{"formula": "HfZr2Cr2N5", "sg": "C2/m", "xc": "r²SCAN", "density of states within about 0.4 eV of the Fermi level [states/eV per atom]": 0.310, "spin polarisation near the Fermi level [%]": 18.89, "largest spin moment on one atom [μB]": 2.735}
{"formula": "MgPdCuO4", "sg": "Imma", "case": "Au substituting for Cu, 1 in 4", "xc": "GGA-PBEsol", "substitution energy [eV]": 2.03}
{"formula": "A15 Nb3Rh", "case": "point defect Pd_Nb, site fraction 1/24", "xc": "GGA-PBEsol", "density of states within about 0.4 eV of the Fermi level [states/eV per atom]": 0.916}
{"formula": "MnNiSTe", "sg": "R3m", "xc": "r²SCAN+rVV10", "density of states within about 0.4 eV of the Fermi level [states/eV per atom]": 0.461, "spin polarisation near the Fermi level [%]": 32.19, "largest spin moment on one atom [μB]": 4.095}
{"formula": "Sc4AgZn", "sg": "P4/mmm", "xc": "GAM", "density of states within about 0.4 eV of the Fermi level [states/eV per atom]": 1.402}
{"formula": "Rh3Ga2Al2", "sg": "R-3m", "case": "Pb substituting for Al, 1 in 8", "xc": "r²SCAN+SOC", "remark": "doubtful: it includes the strain energy of another functional's geometry", "substitution energy [eV]": 2.74}
{"formula": "Hf2CoGe2", "sg": "P4/mbm", "xc": "LDA", "density of states within about 0.2 eV of the Fermi level [states/eV per atom]": 0.514}
{"formula": "RuFeIr6", "sg": "P4/mmm", "case": "point defect Os_Fe, site fraction 1/4", "xc": "r²SCAN", "density of states within about 0.4 eV of the Fermi level [states/eV per atom]": 0.825, "spin polarisation near the Fermi level [%]": 3.16, "net spin moment of the cell [μB]": 3.38, "largest spin moment on one atom [μB]": 3.354}
{"formula": "Pb5SSe2Te2", "sg": "Imm2", "xc": "HSE", "calculated smallest direct gap [eV]": 0.819}
{"formula": "Cu6SnO8", "sg": "Fm-3m", "case": "neutral Sn interstitial, 30-atom cell, from the pure elements", "xc": "PET-OMAD-S (machine-learned potential)", "formation energy [eV]": 0.84}
{"formula": "PtNi5Al6", "sg": "P4/mmm", "case": "neutral point defect V_Ni (site 3 of 3), calculated in a cell of 48 atoms", "xc": "r²SCAN+rVV10", "density of states within about 0.4 eV of the Fermi level [states/eV per atom]": 0.401}
{"formula": "Pt5Zn4Ga", "sg": "P4/mmm", "xc": "HSE", "remark": "doubtful: it includes the strain energy of another functional's geometry", "formation energy [eV per atom]": -0.73}
{"formula": "Ge11C", "sg": "C2", "case": "(100) surface, 4.1 Å film", "xc": "r²SCAN", "surface energy [J/m²]": 0.56}
{"formula": "Mg2Cd2Se3Te", "sg": "C2", "case": "point defect Sb_Se (site 2 of 2), site fraction 1/12", "xc": "HSE", "remark": "doubtful: it includes the strain energy of another functional's geometry", "substitution energy [eV]": 3.08}
{"formula": "Ca2IrCuN", "sg": "P4/mmm", "case": "Sb substituting for Ir, 1 in 6", "xc": "HSE", "density of states within about 0.4 eV of the Fermi level [states/eV per atom]": 0.255}
{"formula": "TeO3", "sg": "R-3c", "case": "Y substituting for Te, 1 in 8", "xc": "r²SCAN", "lattice constant a [Å]": 4.962, "lattice constant c [Å]": 13.51, "mean distance from the doped site to its 6 nearest neighbours [Å]": 2.196, "change in volume per atom [%]": 4.019}
{"formula": "BaCu2Al", "sg": "Pmmn", "case": "(010) surface, 10.4 Å film", "xc": "PET-MAD-S 1.6 (machine-learned potential)", "surface energy [J/m²]": 1.01}
{"formula": "NaOsF6", "sg": "C2", "xc": "optPBE-vdW", "largest spin moment on one atom [μB]": 2.193}
{"formula": "Ti6TaSiC4", "sg": "P-6m2", "xc": "HSE", "density of states within about 0.4 eV of the Fermi level [states/eV per atom]": 0.363}
{"formula": "molybdenum mononitride", "sg": "P63/mmc", "case": "neutral point defect V_N, 32-site supercell, μ_N at the N-rich limit", "xc": "r²SCAN", "formation energy [eV]": 1.64}
{"formula": "theta-Al2Cu", "sg": "I4/mcm", "case": "Ni substituting for Al, 3.12% Ni", "xc": "MN15-L", "density of states within about 0.4 eV of the Fermi level [states/eV per atom]": 0.329}
{"formula": "NbWGeSi3", "sg": "P4mm", "case": "neutral point defect W_Nb, pure-element reservoirs, 24-atom supercell", "xc": "r²SCAN+rVV10", "remark": "doubtful: it includes the strain energy of another functional's geometry", "formation energy [eV]": 0.68}
{"formula": "PdAuAgIn", "sg": "I-4m2", "case": "point defect Cd_Pd, 12.5% Cd doping", "xc": "WC", "density of states within about 0.4 eV of the Fermi level [states/eV per atom]": 0.340}
{"formula": "CeRu4P12", "sg": "Im-3", "case": "neutral point defect V_P, calculated in a cell of 34 atoms", "xc": "TASK", "calculated gap between filled and empty levels [eV]": 0.000}